Calculated properties

compound, system, functional, remark, adsorption energy before reaction (negative if bound) [eV], "energy of reaction, separated reactants to product [eV]"
Si(100)-(2×1):H with one H on each dimer atom, "etch step (*Si)2(*SiH)Si(OH) + H2O2(g) → (*Si)2Si(OH)2 + *SiH(OH) (H2O2 breaking the Si-Si dimer bond), A = 1.18 nm² per surface cell", r²SCAN+rVV10, not checked against measurements, -0.43, -5.59
OH-terminated α-cristobalite SiO2(101) (4.9 single silanols/nm²), "etch step (*O)2SiF2 + CF2(g) → (*O)SiF2-CF2-*O (CF2 inserting into the Si-O back bond; once the site has reacted with 1 HF), A = 1.63 nm² per surface cell", r²SCAN+rVV10, not checked against measurements, -0.42, -1.04